Computed values

TiW3 [Ama2]
functional: PBE+SOC
ΔHf: 0.1 eV atom⁻¹

Au3In2 [P-3m1]
functional: DFT-PBE
remark: doubtful: it includes the strain energy of another functional's geometry
ΔHf: -0.1 eV atom⁻¹

ordered Ga0.5Al0.125In0.375Sb [R3m]
functional: MACE-MPA-0 (machine-learned potential)
ΔHf: -0.1 eV atom⁻¹

TaTi3Si3Ge [Pmm2]
functional: DFT-PBEsol
ΔHf: -0.5 eV atom⁻¹